Computed values

When Li2InAlTe4 (I-4) is calculated with HSEsol, the theoretical direct gap E_g^dir is 2.74 eV, the density is 4.51 g/cm³ and the energy relative to competing phases is -1 meV/atom. We ran DFT (r2SCAN) on Mn2YbSi2 (I4/mmm, no. 139) and found that its maximum local moment m_max is 3.28 Bohr magnetons, its magnetisation μ_0M is 0.00 T, its absolute DOS spin polarization at E_F is 0.0 % and its E(lowest non-FM order) − E(FM) is -115 meV per magnetic atom. We ran r2SCAN+rVV10 on CdCl2-type nickel chloride and found that its density is 3.66 g/cm³, its energy relative to competing phases is -369 meV/atom and its atomization energy per atom is 3.64 eV/atom. Measurements on it find a density of 3.55 g/cm³ and a cohesive energy of 3.33 eV per atom. When MgPbF6 (Fm-3m, no. 225) is calculated with DFT (r2SCAN), the formation energy is -2.73 eV/atom. When Mg2CaAs2 (P-3m1, no. 164) is calculated with GW (G0W0 from r2SCAN), the theoretical bandgap is 2.49 eV. When sodium lutetium fluoride (P3, no. 143) is calculated with hybrid DFT (HSE06), the theoretical direct gap E_g^dir is 9.80 eV. When Al2HgTe4 (P2_1/m, no. 11) is calculated with r2SCAN+rVV10, the density is 5.62 g/cm³ and the atomization energy per atom is 3.01 eV/atom. Measurements on Al2HgTe4 (phase not stated) find a density of 5.81 g/cm³ (structure assignment uncertain). We ran r2SCAN+rVV10 on SnAs2S (Pmn2_1, no. 31) and found that its density is 5.15 g/cm³, its energy relative to competing phases is 27 meV/atom and its atomization energy per atom is 3.40 eV/atom. When Co6VTi2Ge3 (I4/mmm, no. 139) is calculated with DFT (r2SCAN), the mean atomic volume is 12.1 Å3/atom. When Mg3CaBa2P4 (P-4m2, no. 115) is calculated with HSEsol, the theoretical direct gap E_g^dir is 1.54 eV, the density is 3.43 g/cm³ and the energy relative to competing phases is 113 meV/atom. When CuSi2O5 (Imm2, no. 44) is calculated with r2SCAN+rVV10, the formation energy is -2.41 eV/atom. We ran r2SCAN+U+rVV10 on Fe2MnO2F4 (Pnnm, no. 58) and found that its density is 4.40 g/cm³ and its energy relative to competing phases is 17 meV/atom.